Computed values

Within optB88-vdW//r2SCAN+rVV10, HfCl4 adsorbed on a full inhibitor layer of pivalic acid (bound by tBuCOOH + OH* → C5H9O2* + H2O; 2.8 per nm²), less one molecule per cell, on amorphous SiO2 with 4.1 OH per nm² (1.45 nm² cell) (remark: not checked against measurements; one patch of a glass that a learned potential made; the slab has a lower form) is found to have an E$_{ads}$ of the molecule (negative = bound) of -1.25 eV.